First-principles data

According to SevenNet-0 (machine-learned potential), the (010) surface plane of CHfN2Ti2 [Imm2] (6.5 Å film) has a surface energy γ of 1.56 J m-2.